FeSi2 (Cmce)
functional: r2SCAN
mean Bader charge (Fe): -0.51 e
mean Bader charge (Si): 0.25 e

monoclinic Tl3YCl6 (No. 5)
functional: HSE06
calculated band gap: 4.6 eV

cubic Fr2LiScF6 (No. 225)
functional: HSE06
calculated band gap: 8.8 eV

cubic Cu6IrO8Br (No. 225)
functional: r2SCAN
formation energy: -0.8 eV per atom